DFT results

a-InGaZnO4 (cooling rate 3 K/ps), O atom (bonded to 1 In, 1 Ga and 2 Zn at 1.81 to 2.19 Å), defect-free, melt-quenched sample 8 by HSE06 on r2SCAN geometries (remark: such values missed their lab check; a learned potential made the glass; the sign means little, as η is near 1) => C_Q (e²qQ/h) of ¹⁷O 2.73 MHz